Within DFT (r2SCAN), Lu3GaAlN5 in I4mm (remark: without LO-TO splitting) is found to have a highest optical phonon frequency at Γ of 771 cm-1.
Within hybrid DFT (HSE06), MgCaZn3Se5 in Imm2, orthorhombic (remark: doubtful: it includes the strain energy of another functional's geometry) is found to have an E_form of -1.16 eV/atom.
Zr4N in Cmmm, orthorhombic was studied in DFT (r2SCAN), where its density ρ equals 6.420 g/cc, its average distance from each atom to its closest neighbor equals 2.251 angstrom, its cell parameter a equals 7.588 angstrom, its b equals 7.788 angstrom, its unit cell dimension c equals 3.317 angstrom and its avg. 1NN shell distance (Zr site) equals 2.256 angstrom.
Within GFN1-xTB (tight binding), WMo3Se8 in P-6m2, hexagonal (under uniaxial strain of -0.75% in the [11-20] direction) (remark: doubtful: it relaxed to a cell whose proportions differ from the given one's by over 8%; without LO-TO splitting) is found to have a highest optical phonon frequency at Γ of 303 cm-1.
Within vdW-DF-cx, Sc2SbBi in P63/mmc, hexagonal (at 1.5 GPa) is found to have a lowest q = 0 optical phonon frequency ν_opt (minus sign if imaginary) of 59.39 cm-1.
Sc6AlGaN2 in Fm-3m, cubic was studied in DFT (PBEsol) (remark: without LO-TO splitting), where its highest optical phonon frequency at Γ equals 528 cm-1.
CaVB4 in P6/mmm, hexagonal was studied in hybrid DFT (HSE06), where its density of states within about 0.2 eV of the Fermi energy equals 0.347 states/eV per atom, its arithmetic mean of the Voigt and Reuss shear moduli equals 193.0 GPa, its Hill-averaged Young's modulus equals 434.7 GPa, its elastic stiffness coefficient c11 equals 513.1 GPa, its elastic stiffness coefficient c12 equals 69.79 GPa and its elastic stiffness coefficient c13 equals 51.64 GPa.
Within BLYP, Heusler TiCo2Al in Fm-3m (+3.6% biaxial strain in the (001) plane) is found to have a mean atomic volume of 13.3 Å³ per atom.
Within hybrid DFT (HSE06), La3GaIn2 in P4/mmm, tetragonal is found to have a theoretical energy gap of 0.00 eV.
V3Zn6Al2Ga in C2/m, monoclinic (at 8 GPa) was studied in HISS, where its mean atomic volume equals 13.0 Å³ per atom.
Within DFT-LDA, PbSn2ZnTe4 in C2/m, monoclinic is found to have a mean atomic volume of 29.1 Å³ per atom.
Ba2STe in R-3m was studied in AFQMC, where its cohesive energy of the solid equals 4.523 eV/atom.